Q: What does PBEsol give for FePt5 (10-10) (space group P-62m) (12.4 Å thick film)?
A: The specific surface energy is 2.37 J m⁻².

Task: estimate the r2SCAN+SOC result for MgHfZrZn (110) (space group P4mm) (8.7 Å thick film).
Answer: specific surface energy 1.54 J m⁻²

Q: What does PBEsol give for the (001) surface of UAs (space group Fm-3m) (8.5 Å film)?
A: The specific surface energy is 1.14 J m⁻².

Q: What does PBEsol give for Mg3La4Ge (110) (space group P4/mmm) (5.6 Å thick film)?
A: The specific surface energy is 0.86 J m⁻².

Task: estimate the HSE12s result for Sc2RuCo (110) (space group Fm-3m) (8.8 Å thick film) (remark: doubtful: it includes the strain energy of another functional's geometry).
Answer: specific surface energy 2.20 J m⁻²

Q: What does r2SCAN give for CsGdTe4 (100) (space group P4/nbm) (6.8 Å thick film)?
A: The specific surface energy is 0.34 J m⁻².

Q: What does WC give for the (100) surface of HfRuPtSi2 (space group I-4m2) (7.9 Å film) (remark: doubtful: it includes the strain energy of another functional's geometry)?
A: The specific surface energy is 2.41 J m⁻².

Q: What does r2SCAN give for TlNO2 (10-10) (space group P3121) (11.1 Å thick film)?
A: The specific surface energy is 0.14 J m⁻².

Q: What does PBEsol give for Ru2PtAl3 (101) (space group P4/mmm) (5.7 Å thick film)?
A: The specific surface energy is 2.68 J m⁻².

Q: What does PET-OMat-S (machine-learned potential) give for Co5Ge3 (10-11) (space group P63/mcm) (7.4 Å thick film)?
A: The specific surface energy is 1.54 J m⁻².

Task: estimate the HSE06 result for the (110) surface of VW2Cr3 (space group P4/mmm) (4.2 Å film) (remark: doubtful: it includes the strain energy of another functional's geometry).
Answer: specific surface energy 3.67 J m⁻²

Q: What does SevenNet-l3i5 (machine-learned potential) give for HoCd2 (11-20) (space group P6/mmm) (9.8 Å thick film)?
A: The specific surface energy is 0.66 J m⁻².

Task: estimate the PBEsol result for the (001) surface of IrBiO4 (space group P21/c) (11.0 Å film).
Answer: specific surface energy 0.81 J m⁻²

Task: estimate the r2SCAN result for the (100) surface of LaVO4 (space group P4/nbm) (11.5 Å film).
Answer: specific surface energy 0.52 J m⁻²

Q: What does LDA give for the (10-10) surface of Ir2B3 (space group P63/mmc) (10.7 Å film) (remark: doubtful: it includes the strain energy of another functional's geometry)?
A: The specific surface energy is 2.09 J m⁻².

Q: What does PET-OMat-S (machine-learned potential) give for V4W3Mn (110) (space group P4/mmm) (10.6 Å thick film)?
A: The specific surface energy is 2.81 J m⁻².